At the r2SCAN with spin–orbit coupling level, Y2Ag3ScS6 (C2/m, monoclinic) shows a r2SCAN gap with the coupling of 1.84 eV.
At the r2SCAN+rVV10 level, Rb2S2 (P-62m, hexagonal) shows a calculated least direct gap of 2.00 eV.
According to r2SCAN, La2Ni4ZnP3 (P-4m2, tetragonal) has a permittivity at 633 nm (ε1) of 1.7 and a permittivity at 633 nm (ε2) of 13.
At the r2SCAN level, CaIn4 (Imma, orthorhombic) shows an energy of formation of -0.3 eV per atom.
At the r2SCAN level, Na2OsO4 (P-62m, hexagonal) shows a hole mass (in the ab plane) of 23 m_e and a hole mass (along c) of 0.52 m_e.
According to r2SCAN, K4NaF5 (R-3m, rhombohedral) has a field gradient Vzz (Na) of 0.98 ×10²¹ V/m², a field gradient's asymmetry (Na) of 0.00, a quadrupole coupling size (Na) of 2.47 MHz and a highest NQR line (Na) of 1.23 MHz.
At the r2SCAN level, Sr2MgZn3Ge4 (P-4m2, tetragonal) (remark: metallic, and in good metals electrons carry most of the heat) shows a bulk over shear modulus of 1.56, a longitudinal sound speed of 4.57 km/s, a transverse sound speed of 2.69 km/s, a mean sound speed of 2.98 km/s, a Debye temperature of 322 K and a minimum lattice thermal conductivity of 0.73 W/(m K).
At the HSE06 level, Cs2CaFeI6 (C2/m) shows a calculated least direct gap of 3.31 eV and a calculated band gap with spin-orbit coupling of 3.12 eV.
At the r2SCAN+rVV10 level, La4AuAsS2 (P2/m) shows a states at the Fermi level of 0.67 per eV per atom.
According to r2SCAN, NiZnSn (F-43m) has a wavelength (dip in reflectance) of 520 nm and a reflectance (dip in reflectance) of 43 %.
At the HSE06 level, Ba2CuPO (P21/m, monoclinic) shows a calculated band gap of 1.3 eV.
According to r2SCAN, La2Pd4GaAs3 (P-4m2, tetragonal) has an energy of formation of -1.0 eV per atom.